optB88-vdW//rev-vdW-DF2 gives N2H4 adsorbed on Rh(111) precovered with 2.0 CH2CHCH2 per nm² (1.01 nm² cell) (remark: the same calculation in rev-vdW-DF2 missed its lab check on clean surfaces) an E_ads (negative if bound) of -1.22 eV and a change in E_ads with respect to the pristine surface (positive = less strongly bound) of 0.30 eV.
transition-state theory on rev-vdW-DF2//r2SCAN+rVV10 predicts that the reaction O-[C4H12NSi]* + HfI4 → O-HfI3* + [C4H12NSi]I at a full inhibitor layer of bis(dimethylamino)dimethylsilane (bound by SiMe2(NMe2)2 + H* → SiC4H12N* + C2H7N; 2.1 per nm²) on amorphous SiO2 with 4.1 OH per nm² (1.45 nm² cell, gas at 10 Pa) (remark: not checked against measurements; one patch of a glass that a learned potential made; the slab has a lower form; with estimated vibrations) has a log10[k(250 °C)/s⁻¹] for the adsorbed precursor state reacting of -1.7.
r2SCAN gives Al (aluminium) (Fm-3m) (under a constant hydrostatic tension of 2 GPa, in tension along [100], other stresses relaxed, stress and strain counted from the hydrostatic state) (remark: past the first instability in r2SCAN) an effective elastic modulus of the slowest sound wave at tensile strain ε = 20% of 2.2 GPa, an effective elastic modulus of the slowest sound wave at tensile strain ε = 22.5% of -0.7 GPa and an effective elastic modulus of the slowest sound wave at tensile strain ε = 25% of -2.7 GPa.
LAK on r2SCAN geometries gives an O atom (of a hydroxyl; neighbours In at 2.13 Å (which has 5 O), In at 2.25 Å (6 O), In at 2.53 Å (6 O); H at 0.978 Å; 0.98 Å from the defect) at interstitial H (charge +1; as a hydroxyl; nearest metals In at 2.4 Å, In at 2.6 Å, In at 2.7 Å, Zn at 2.7 Å and In at 3.1 Å) in In-Ga-Zn oxide (amorphous, 4:1:1 metal atomic ratio) (remark: such values missed their lab check; a learned potential made the glass) a C_Q(¹⁷O) of -5.41 MHz and an electric field gradient asymmetry parameter of 0.33.
r2SCAN+rVV10 predicts that the reaction SnCl4(g) → SnCl3* + Cl* (dissociative adsorption; the two halves go to the two atoms of one dimer) at whichever two nearby dimer atoms give the lowest path (bare Si and bare Si) on unpassivated, adsorbate-free Si(001) surface, 2×1 (2.36 nm² cell) has a change in the product's energy relative to the separated reactants on including ZPE of 0.04 eV.
r2SCAN on HSE06 geometries gives the vacancy-La pair (Va_O–La_Hf) in baddeleyite-type hafnium(IV) oxide (charge +2, spin 1/2, on the O site with 3 Hf at a mean 2.08 Å, about C1 symmetry, nucleus: Hf with 7 O at 2.06 to 2.18 Å, 4.34 Å from the atom with the most spin) a local spin population from Voronoi analysis of 0.000 electrons.
RPBE ΔSCF on r2SCAN+rVV10 geometries predicts that a surface Ru atom (bonded to 9 Ru, and to Ta of the adsorbate; 0.1 Å above the adsorbate-free surface's top heavy atom) beside reacted Ta(NMe2)5 (split into C8H24N4Ta (on Ru) and C2H6N (on Ru)) on clean Ru(0001) surface (coverage 0.99 per nm²) (remark: its lab check passed, but had no case like this; other products may be lower) has a Ru 3d5/2 BE (vs. E_F, one-point calibration to experiment) of 279.68 eV and a ruthenium 3d5/2 core-electron binding energy shift (ΔCEBE) from the same level in the substrate of -0.31 eV.
HSE06+D3(BJ)//r2SCAN+rVV10 gives a 2-atom Ru nanocluster on the (100) face of Si0.5Ge0.5 (2×1 reconstruction, each dimer atom bearing one hydrogen atom) (lowest form found, including any reaction with the surface) (remark: the same calculation in r2SCAN+rVV10 missed its lab check; an atom lies within the surface; it reacts with the surface, and a lower structure may well be missing) an energy per atom to break the cluster up completely into isolated adatoms on the surface of 0.29 eV and a mean adsorption energy per atom relative to free atoms (positive = exothermic) of 4.07 eV.
r2SCAN gives C on O's site next to N on O's site in α-Al2O3 (R-3c) (charge -1) (remark: such values missed their lab check, which had only other elements) an initial-state ΔBE(Al 2p) vs. defect-free crystal (single atom at r = 3.4 Å from defect center) of -0.07 eV and an initial-state ΔBE(Al 2p) vs. defect-free crystal (single atom at r = 4.2 Å from defect center) of -0.77 eV.
scalar-relativistic Hartree-Fock gives the phosphorus–gallium neutral-atom pair in isolation (lowest electronic state found, head-on collision, by centre-of-mass energy) (remark: not checked against measurements) a closest-approach distance at 1 eV of 1.849 angstrom, a closest-approach distance at 3 eV of 1.722 angstrom, a closest-approach distance at 10 eV of 1.476 angstrom, a closest-approach distance at 30 eV of 1.208 angstrom, a closest-approach distance at 100 eV of 0.914 angstrom and a closest-approach distance at 300 eV of 0.696 angstrom.
r2SCAN-D4//ωB97X-D3(BJ) gives the fragmentation of gaseous In(OH) into In⁻ and OH upon electron attachment (remark: not checked against measurements; an atom's spin-orbit lowering may be too small) a thermodynamic energy threshold E_thr at 0 K of 3.51 eV.
r2SCAN+rVV10 predicts that SrZrO3 with the perovskite structure ((110) film at -2% biaxial strain, space group Pnma, pseudocubic axes a ≤ b) (remark: not checked against measurements) has a unit cell parameter a of 4.097 angstrom, a unit-cell edge length b of 4.097 angstrom, a length of lattice vector c of 4.018 angstrom, a formula unit volume V_fu of 67.39 Å3, an average bond angle at the anions bridging octahedra of 154.5 ° and a largest absolute difference between a cell angle and 90° of 2.2 °.
binary-encounter-Bethe (BEB) theory on Hartree-Fock orbitals with an ωB97M-V threshold gives gaseous AsH2Me (name: methylarsine) (remark: not checked against measurements) a σ_ion (total, electron impact, 70 eV) of 7.75 Å², a σ_ion (total, electron impact, 100 eV) of 7.28 Å², a σ_ion (total, electron impact, 200 eV) of 5.47 Å², a σ_ion (total, electron impact, 500 eV) of 3.07 Å² and a σ_ion (total, electron impact, 1000 eV) of 1.83 Å².
LAK on r2SCAN geometries gives a Zn atom (bonded to 4 O; 2.74 Å from the defect) at an O vacancy (charge +2; the missing O was bonded to 1 In and 3 Zn; nearest metals Zn at 2.2 Å, Zn at 2.6 Å, In at 2.7 Å, Zn at 2.7 Å and Zn at 3.3 Å) in In-Ga-Zn oxide (amorphous, 3:1:1 metal atomic ratio) (remark: such values missed their lab check; a learned potential made the glass) a C_Q (e²qQ/h) of ⁶⁷Zn of 26.0 MHz.
CCSD(T)//ωB97X-D3(BJ) gives the electron-impact fragmentation of Re(OH)3 gas into the positive ion Re(OH)2⁺ and the negative ion OH⁻ (remark: not checked against measurements; includes a large, rough spin-orbit shift; a ground state's spin is unsure) a thermodynamic energy threshold E_thr at 0 K of 9.86 eV.
ωB97M-V//ωB97X-D3(BJ) predicts that RuO2H⁻(g) → Ru(O)H⁻(g) + O(g) (remark: not checked against measurements; unsure, as CCSD(T) disagrees; a ground state's spin is unsure) has a ΔE_diss(0 K) of 6.48 eV.
LAK on r2SCAN geometries gives an O atom (neighbours Ga at 1.86 Å (which has 4 O), Ga at 1.98 Å (5 O), In at 2.23 Å (5 O), In at 2.26 Å (5 O); 2.31 Å from the defect) at an O vacancy holding one H (charge +1; as H on metal; the missing O was bonded to 3 In; nearest metals In at 1.9 Å, In at 2.2 Å, In at 2.3 Å, Ga at 2.9 Å and Ga at 3.5 Å) in amorphous InGaZnO4 quenched at 3 K/ps (remark: such values missed their lab check; a learned potential made the glass) a C_Q(¹⁷O) of -1.74 MHz and an electric field gradient asymmetry parameter of 0.44.
r2SCAN on r2SCAN+rVV10 geometries gives a surface Mo atom (bonded to 10 Mo, and to F of the adsorbate; level with the adsorbate-free surface's top heavy atom; one of 4 alike) beside intact adsorbed MoF6 on clean Mo(110) surface (coverage 0.89 per nm²) (remark: at best metastable, as a reacted form is lower) a Bader atomic charge q(Mo) in the electronic ground state of 0.20 e, a Bader charge of Mo with the core hole (hole charge included) of -0.22 e and a max–min spread in initial-state Mo 3d5/2 chemical shifts among like atoms of 0.20 eV.
PBEsol ΔSCF on HSE06 geometries gives an In atom (bonded to 2 O at 2.02 to 2.17 Å and 2 As at 2.65 to 2.69 Å; 0.5 Å into the InAs from the interface) in a stack of HfO2 film on the In-terminated InAs(001) substrate (remark: atoms' shifts narrowly missed their lab check; one small model of the interface) an In 3d core-level shift with respect to the mean binding energy in the InAs interior of 0.03 eV, an initial-state shift ΔE_B of the In 3d level relative to its mean in the interior of the InAs of -0.29 eV and an In 3d final-state shift vs. the mean BE inside the InAs layer of 0.32 eV.
B3LYP-D4/C-PCM with 12 explicit outer waters gives the [Ni(C2H3N3)(H2O)5]2+ cation in aqueous media (octahedral, triplet, ligand bound by 1 ring N, protonated at ring N; ligand, in any protonation state: 1,2,4-triazole) a mean length of the bonds between Ni and the ligand's endocyclic N of 2.054 angstrom, a Ni–water bond distance (avg.) of 2.119 angstrom, a number of hydrogen bonds accepted from the solute by outer-shell water molecules of 10 and a number of H-bonds accepted from outer-shell waters of 6.
r2SCAN molecular dynamics predicts that one impact of a neutral 8 eV He atom on clean W(100) surface (incident along the normal, on a line that passes 0.81 Å from W at the top and 1.67 Å from W 1.5 Å below the top, slab at 0 K, depths below the host's highest atom, negative above it) (remark: one trajectory, not a mean) has a kinetic energy of the target slab 92.1 fs into the simulation of 0.12 eV.
r2SCAN predicts that an N DB with three Al back bonds near the Al2O3/(0001) Al0.25Ga0.75N interface (1.3 Å into the Al0.25Ga0.75N from interface 2, the N face, (000-1), of Al0.25Ga0.75N against Al2O3) (remark: one site in one model; the same calculation in HSE06 failed its lab check on Si and SiC) has an effective correlation energy U for defect charge q = 0 of 0.83 eV.
LC-ωPBE-D3(BJ)/SMD//B3LYP-D4 gives GeH2(OH)–TeGeH3 + H3O⁺(aq) (Ge–Te acid hydrolysis, GeTe cluster model) (3 further explicit waters, etchant at 1 mol/L, direct path with no adduct) (remark: this method missed its lab check; the change with temperature is unreliable; probably too high, as the hydronium must stay beside the bond) a log10 of the reaction rate per bond in 1/s from the Eyring equation at 80 °C with 1 M etchant of -4.1 and a log10 of the reaction rate per bond in 1/s from the Eyring equation at 160 °C with 1 M etchant of -2.9.
PBEsol gives interstitial Si in CaSi (Cmcm) (remark: not checked against measurements) an effective E_f of the defect in stoichiometric material at 300 °C of 2.44 eV.
r2SCAN+rVV10 gives AlCl3 on F/H-terminated GaN(10-10) (one F atop every surface Ga, one H atop every surface N) (coverage 1.01 per nm², intact) (remark: at best metastable, as a reacted form is lower in r2SCAN+rVV10) a d_min(Al_ads-F_surf) of 1.82 angstrom, a minimum H-bond length, surface N-H···Cl (H···acceptor distance) of 2.57 angstrom and a largest change in aluminum-chlorine bond length on adsorption of 0.062 angstrom.
PBEsol on r2SCAN+rVV10 geometries predicts that a freestanding (100)-oriented tetragonal ZrO2 (P42/nmc) thin film with a thickness of 8 cation layers (indexed on a 3.6 × 3.6 × 5.2 Å cell, with 3 H2O taken up on each face per 37 Å² cell) (remark: not checked against measurements; some molecules are loosely bound and turn easily; sensitive to the arrangement of H) has a magnitude of the vacuum-level offset between the two faces of 0.01 eV.
PBEsol + Boltzmann transport with electron-phonon scattering predicts that B2 LuZn (remark: the same calculation in r2SCAN missed its lab check) has an intrinsic (phonon-limited) resistivity ρ at 295 K of 27.3 uOhm cm and an electron mean free path λ at 295 K, from the ρλ product and the phonon-limited resistivity of 3.80 nm.
PBE0-D3(BJ)//ωB97X-D3(BJ) predicts that the gas-phase ion-pair formation e⁻ + SF6 → SF5⁺ + F⁻ + e⁻ (remark: not checked against measurements) has a thermodynamic energy threshold E_thr at 0 K of 10.68 eV.
r2SCAN predicts that an In atom (bonded to 5 O at 2.04 to 2.25 Å) in In-Ga-Zn oxide (amorphous, 1:1:2 metal atomic ratio) (defect-free, quenched sample 1) (remark: such values missed their lab check, which had only other elements; a learned potential made the glass; the sign means little, as η is near 1) has a ¹¹⁵In quadrupolar coupling constant C_Q of -177 MHz and an electric field gradient asymmetry parameter of 0.96.
B2GP-PLYP-D3(BJ)//ωB97X-D3(BJ) gives the gas-phase dissociative ionization e⁻ + Si(O)HBr → SiHBr + O⁺ + 2 e⁻ (remark: not checked against measurements) a thermodynamic energy threshold E_thr at 0 K of 19.67 eV.
harmonic transition-state theory on optB88-vdW//rev-vdW-DF2 gives hydrogen transfer from adsorbed SiHCl2 to the Si-terminated (10-11) surface of hexagonal MoSi2 to form adsorbed SiCl2 (remark: the same calculation in rev-vdW-DF2 missed its lab check on barriers; the saddle is mainly another motion than the bond's breaking) a log10 k_fwd (s⁻¹) at 200 °C of 12.1, a log10 k_fwd (s⁻¹) at 300 °C of 12.1, a log10 k_fwd (s⁻¹) at 400 °C of 12.1 and a log10 of the backward rate constant in site⁻¹ s⁻¹ at 300 °C and unit coverages of 5.8.
r2SCAN+rVV10 on rescaled PBEsol geometries predicts that the A step (close-packed, with a square microfacet) on the (111) surface of NiSi2 (fluorite structure, unreconstructed, terrace ending in a whole Si-Ni-Si layer, one layer high, from the vicinal (223) surface with terraces 15.4 Å wide, lowest-energy edge termination in PBEsol at midway chemical potentials, whose least coordinated atom is Si with 5 neighbours, stoichiometric) (remark: such dipoles came out smaller than the few measured ones) has a step dipole moment per repeat unit (positive when it reduces the work function) of -0.327 D.